Calculated properties

formula	symmetry	method	result
Co₂RuSc₈	C2/m	DFT-r2SCAN	average partial charge on scandium by Bader partitioning 1.17 e; average partial charge on cobalt by Bader partitioning -2.98 e; average partial charge on ruthenium by Bader partitioning -3.42 e
Ni₄P₂Ta	P4₂/mnm	DFT-r2SCAN	average partial charge on tantalum by Bader partitioning 1.54 e; average partial charge on nickel by Bader partitioning -0.02 e; average partial charge on phosphorus by Bader partitioning -0.74 e
GeHf₂Ni	P2₁/m	DFT-r2SCAN	average partial charge on hafnium by Bader partitioning 1.52 e; average partial charge on nickel by Bader partitioning -1.55 e; average partial charge on germanium by Bader partitioning -1.50 e
AmSSe	P2₁/c	DFT-r2SCAN	average partial charge on americium by Bader partitioning 1.66 e; average partial charge on selenium by Bader partitioning -0.44 e; average partial charge on sulfur by Bader partitioning -1.21 e